{"compound": "AlCl2(ads) on Mo(321)", "method": "r²SCAN+rVV10//rev-vdW-DF2", "remark": "the same calculation in rev-vdW-DF2 missed its lab check; some starts fell apart, so it may be short-lived", "formation energy, ΔE_form, using solid Al, HCl gas and H2 gas as references [eV]": -5.14}
{"compound": "SiI2N(C(CH3)(NCH3))(CH3) adsorbed on Sc/Si-terminated ScSi(010) (axes c < a < b)", "method": "optB88-vdW//rev-vdW-DF2", "remark": "the same calculation in rev-vdW-DF2 missed its lab check; the program warned about an electronic state; some starts fell apart, so it may be short-lived", "formation energy against CH4(g), NH3(g), SiH4(g), HI(g) and H2(g) [eV]": -0.26}
{"compound": "SiClI2* on Si-terminated NbSi2(10-12)", "method": "optB88-vdW//rev-vdW-DF2", "remark": "the same calculation in rev-vdW-DF2 missed its lab check", "formation energy ΔEf with respect to gaseous HCl, SiH4, HI and H2 [eV]": -3.58}
{"compound": "RuO adsorbed on Ru(0001) precovered with 3.9 C per nm²", "system": "1.02 nm² cell", "method": "optB88-vdW//rev-vdW-DF2", "remark": "the same calculation in rev-vdW-DF2 missed its lab check on clean surfaces; the search may have missed a lower arrangement of the layer", "formation energy, ΔE_form, using solid Ru, H2O gas and H2 gas as references [eV]": 1.09, "E_ads − E_ads(clean surface), positive if weaker [eV]": 0.00}